Calculated properties

monoclinic Pt2La2SbAs (C2/m) was studied in r2SCAN (remark: doubtful: the cell and its end members may not have kept one structure), where its energy of mixing from LaPtAs and LaPtSb in the P63/mmc structure equals 7.793 meV/atom.
orthorhombic Pt4La4SbAs3 (Imm2) was studied in HSE06 (remark: doubtful: the cell and its end members may not have kept one structure), where its energy of mixing from LaPtAs and LaPtSb in the P63/mmc structure equals 9.946 meV/atom.
Within HSE06, orthorhombic Pt4La4Sb3As (Imm2) (remark: doubtful: the cell and its end members may not have kept one structure) is found to have an energy of mixing from LaPtAs and LaPtSb in the P63/mmc structure of 9.268 meV/atom.